crystal; space group; method; remark; formation energy from the elements [eV/atom]
AgYSSe; P2₁, No. 4; DFT-r2SCAN; -; -1.5
ZnAgPt₂; P4/mmm, No. 123; r2SCAN+D3(BJ)-ATM; -; -0.3
Cu2SiCl6; R3; DFT (LDA); doubtful: it includes the strain energy of another functional's geometry; -0.9
PdLaSi; P-6m2, No. 187; DFT-PBEsol; -; -0.9
Zn₂TiMg; Fm-3m, No. 225; BEEF-vdW; -; -0.1
ordered InP₀.₆As₀.₄; Imm2, No. 44; DFT-r2SCAN; -; -0.4
AsP₇S₁₂; P1, No. 1; rVV10; -; -0.3
AuCoSr₄; P4/mmm, No. 123; MACE-MPA-0 (machine-learned potential); -; 0.0
AlGa₂P₂As; Imm2, No. 44; SevenNet-0 (machine-learned potential); -; -0.5
Ru₃Ta; P6₃/mmc, No. 194; MACE-MPA-0 (machine-learned potential); -; -0.2
SnPt₂AlSr; I-4m2, No. 119; GAM; -; -0.4
HgZn7Se8; P3m1; DFT-PBEsol; -; -0.6
CuNiHfSi₂; I-4m2, No. 119; DFT-HSE06; -; -0.6
Ta2Cu; Fmmm; DFT-HSE06; -; 0.1
K2LuInO4; P2/m; r2SCAN+D3(BJ); -; -2.5
NbScCaBaO₆; F-43m, No. 216; MACE-MPA-0 (machine-learned potential); -; -3.2
ZnSnSrSb₂; Cmc2₁, No. 36; DFT-PBEsol; -; -0.4
Ca₅As₇P; Cm, No. 8; PET-OMAD-S+D3(BJ) (machine-learned potential); -; -0.9
ordered Mg₀.₇₅Zn₀.₂₅GeAs₂; P1, No. 1; rev-vdW-DF2; doubtful: it includes the strain energy of another functional's geometry; -0.2
CaH₄O₂Br₂; C2/m, No. 12; DFT-HSE06; -; -1.5
V₂BiTaO₁₀; Amm2, No. 38; DFT-PBEsol; -; -2.0
MoZrN; P4/nmm, No. 129; SCAN; doubtful: it includes the strain energy of another functional's geometry; -1.3
SbTaO4; I41/a; DFT-HSE06; -; -2.1
ScBiSb2Te6; R3m; rVV10; -; -0.4
LiClF; I4/mmm, No. 139; BLYP; -; -1.9
Fe₂BaPAs; I4mm, No. 107; r2SCAN+rVV10; -; -0.6
ordered InI₀.₅Cl₀.₅Br₂; P1, No. 1; r2SCAN+D3(BJ); -; -1.2
BiCu₄Pd; F-43m, No. 216; SCAN; -; 0.1
CaZnAuAl; Cmc21; DFT-HSE06; doubtful: it includes the strain energy of another functional's geometry; -0.5
Cs5H4F; C2/m; DFT-PBEsol; -; -0.7
LiCsS; R-3m, No. 166; DFT-HSE06; -; -1.1
NiPt₂Ti; I4/mmm, No. 139; DFT-PBEsol; -; -0.8